Simulation summary

| Crystal | Space group | System | Functional | Result |
|---|---|---|---|---|
| Li2MgSnTe4 | #82 | - | BEEF-vdW | V/N 33.9 Å³ per atom |
| HfZrPdS6 | P1 | +1% biaxial strain in the (010) plane | WC | harmonic average of the effective mass of holes over crystal directions 0.781 m₀ |